First-principles data

crystal & case & theory & remark & result \\
\hline
SiO₂(101) (α-cristobalite, 4.9 single silanols/nm²) & band of the antisymmetric Ir-C stretch of CH bonded to two C and Ir (mixed with the rock of CH2 bonded to two C; the lower in wavenumber of 2 such; one mode per cell) at the reacting site after the step O-H* + Ir(EtCp)(cod) → O-Ir(cod)* + EtCpH (cod = 1,5-cyclooctadiene), A_cell = 1.6 nm² & DFT (PBEsol) & another conformer than in r2SCAN+rVV10; the product may have lower forms & avg. bond length (stretching bonds) 2.071 angstrom \\
a-InGaZnO₄ surface at a coverage of 6.9 OH/nm² & band of the Ga-C stretch of CH3 bonded to Ga (one mode per cell) at the reacting site after the step O-GaMe2* + H2O → O-GaMe(OH)* + CH4 (earlier: GaMe3 binds at O-H and loses Me as CH4), A_cell = 1.2 nm² & r²SCAN+rVV10 & one small patch, and a learned potential made the glass; the product may have lower forms & avg. bond length (stretching bonds) 1.935 angstrom; k∥ (Cartesian, interatomic, along the bond) 13.2 eV/Å² \\
clean Rh(111) & band of the C-H stretch of CH3 bonded to C (the lower in wavenumber of 2 such; one mode per cell) at the reacting site before the step Et* + H* → C2H6 (earlier: C2H6 dissociates at a bond to H), A_cell = 1.0 nm² & r²SCAN+rVV10 & - & avg. bond length (stretching bonds) 1.115 angstrom; k∥ (Cartesian, interatomic, along the bond) 23.8 eV/Å² \\
hydroxylated α-Al2O3(0001), with 15.3 bridging OH per nm² & band of the O-H stretch of hydrogen-bonded OH bonded to two Al (the lower in wavenumber of 2 such; one mode per cell) at the reacting site after the step O-H* + Si(nPr)Cl3 → O-Si(nPr)Cl2* + HCl, 1.4 nm² cell & rev-vdW-DF2 & the product may have lower forms & avg. bond length (stretching bonds) 0.976 angstrom \\